We ran LDA on Rh₂CdIn₃ [#69] and found that its formation energy is -0.3 eV per atom.